1. amorphous In-Zn-O with In:Zn = 5:1, In atom (neighbours O at 2.16, 2.16, 2.24, 2.25 and 2.34 Å; H at 1.87 Å; nearest metal Zn at 3.15 Å; 1.87 Å from the defect) at an O vacancy holding two H (charge 0; as two H on metals; the missing O was bonded to 3 In; nearest metals In at 1.8 Å, In at 2.2 Å, In at 2.3 Å, In at 3.1 Å and In at 3.3 Å): HSE06 on r²SCAN geometries (remark: such values missed their lab check, which had only other elements; a learned potential made the glass; includes a lasting rearrangement of the glass) C_Q (e²qQ/h) of ¹¹⁵In 184 MHz, EFG asymmetry parameter η 0.34
2. amorphous In-Ga-O with In:Ga = 1:1, In atom (bonded to 6 O at 2.13 to 2.28 Å), pristine, quenched model 7: LAK on r²SCAN geometries (remark: such values missed their lab check, which had only other elements; a learned potential made the glass) C_Q (e²qQ/h) of ¹¹⁵In 124 MHz
3. amorphous In-Ga oxide (In:Ga = 2:1), In atom (bonded to 6 O at 2.09 to 2.40 Å), defect-free, quenched sample 3: r²SCAN with semicore states (remark: such values missed their lab check, which had only other elements; a learned potential made the glass) C_Q (e²qQ/h) of ¹¹⁵In -200 MHz
4. amorphous In-Zn oxide (In:Zn = 2:1), In atom (bonded to 5 O at 2.02 to 2.22 Å), defect-free, quenched sample 4: LAK on r²SCAN geometries (remark: such values missed their lab check, which had only other elements; a learned potential made the glass) C_Q (e²qQ/h) of ¹¹⁵In -212 MHz
5. amorphous In-Ga-O with In:Ga = 3:1, In atom (bonded to 5 O and 1 H; to 5 O without the defect; 2.26 Å from the defect) at an O vacancy holding one H (charge +1; as H on metal; the missing O was bonded to 4 In; nearest metals In at 2.2 Å, In at 2.3 Å, In at 2.3 Å, In at 2.4 Å and In at 3.6 Å): r²SCAN (remark: such values missed their lab check, which had only other elements; a learned potential made the glass) C_Q (e²qQ/h) of ¹¹⁵In -322 MHz, EFG asymmetry parameter η 0.78
6. amorphous indium gallium zinc oxide with an atomic ratio of In:Ga:Zn = 4:1:1, In atom (bonded to 5 O at 2.10 to 2.22 Å), pristine, quenched model 6: r²SCAN with semicore states (remark: such values missed their lab check, which had only other elements; a learned potential made the glass) C_Q (e²qQ/h) of ¹¹⁵In 338 MHz
7. amorphous In-Zn-O with In:Zn = 1:5, In atom (bonded to 4 O; to 5 O without the defect; 2.40 Å from the defect) at an O vacancy holding one H (charge +1; as H on metal; the missing O was bonded to 1 In and 3 Zn; nearest metals Zn at 2.1 Å, Zn at 2.2 Å, Zn at 2.4 Å, In at 2.4 Å and Zn at 3.1 Å): LAK on r²SCAN geometries (remark: such values missed their lab check, which had only other elements; a learned potential made the glass) C_Q (e²qQ/h) of ¹¹⁵In -146 MHz
8. amorphous indium gallium zinc oxide with an atomic ratio of In:Ga:Zn = 10:1:1, In atom (bonded to 5 O at 2.09 to 2.26 Å), pristine, quenched model 7: r²SCAN with semicore states (remark: such values missed their lab check, which had only other elements; a learned potential made the glass) C_Q (e²qQ/h) of ¹¹⁵In 211 MHz
9. amorphous In-Ga-Zn oxide (In:Ga:Zn = 5:1:6), In atom (bonded to 6 O; 2.82 Å from the defect) at interstitial H (charge +1; as a hydroxyl; nearest metals Zn at 2.2 Å, In at 2.5 Å, Zn at 2.5 Å, In at 2.5 Å and In at 2.6 Å): LAK on r²SCAN geometries (remark: such values missed their lab check, which had only other elements; a learned potential made the glass) C_Q (e²qQ/h) of ¹¹⁵In -118 MHz
10. amorphous indium gallium zinc oxide with an atomic ratio of In:Ga:Zn = 3:2:1, In atom (bonded to 6 O at 2.07 to 2.54 Å), pristine, quenched model 4: r²SCAN with semicore states (remark: such values missed their lab check, which had only other elements; a learned potential made the glass) C_Q (e²qQ/h) of ¹¹⁵In -204 MHz
11. amorphous indium gallium zinc oxide with an atomic ratio of In:Ga:Zn = 3:1:1, In atom (bonded to 6 O at 2.15 to 2.28 Å), pristine, quenched model 5: r²SCAN with semicore states (remark: such values missed their lab check, which had only other elements; a learned potential made the glass) C_Q (e²qQ/h) of ¹¹⁵In -142 MHz
12. amorphous indium gallium zinc oxide with an atomic ratio of In:Ga:Zn = 1:2:1, In atom (with a share of the trapped electrons; neighbours O at 2.14, 2.20, 2.25, 2.26 and 2.27 Å; nearest metal Ga at 2.81 Å; 2.0 Å from the defect) at an O vacancy with one H 3.9 Å away (charge -1; as H on metal; the missing O was bonded to 1 In, 2 Ga and 1 Zn; the metals nearest to the vacant site are Ga at 1.8 Å, In at 2.0 Å, In at 2.2 Å, Zn at 2.5 Å and In at 3.2 Å): r²SCAN (remark: such values missed their lab check, which had only other elements; a learned potential made the glass; the structure isn't a minimum in HSE06; metals trap two of the electrons, and in HSE06 such forms are almost never as stable as charge +1; the sign means little, as η is near 1) C_Q (e²qQ/h) of ¹¹⁵In -108 MHz, EFG asymmetry parameter η 0.86
13. amorphous In-Zn-O with In:Zn = 1:1, In atom (bonded to 4 O; to 5 O without the defect; 2.35 Å from the defect) at an O vacancy (charge +2; the missing O was bonded to 3 In and 1 Zn; nearest metals In at 2.0 Å, Zn at 2.2 Å, In at 2.4 Å, In at 2.5 Å and In at 3.5 Å): LAK on r²SCAN geometries (remark: such values missed their lab check, which had only other elements; a learned potential made the glass) C_Q (e²qQ/h) of ¹¹⁵In -149 MHz
14. amorphous-phase In2O3, In atom (bonded to 5 O at 2.05 to 2.28 Å) (the higher in coupling of 2 such), pristine, quenched model 5: r²SCAN with semicore states (remark: such values missed their lab check, which had only other elements; a learned potential made the glass) C_Q (e²qQ/h) of ¹¹⁵In 161 MHz
15. amorphous In-Ga-O with In:Ga = 1:2, In atom (bonded to 5 O; 3.05 Å from the defect) at interstitial H (charge +1; as a hydroxyl; nearest metals Ga at 2.3 Å, Ga at 2.4 Å, In at 2.5 Å, Ga at 3.0 Å and In at 3.0 Å): HSE06 on r²SCAN geometries (remark: such values missed their lab check, which had only other elements; a learned potential made the glass) C_Q (e²qQ/h) of ¹¹⁵In 308 MHz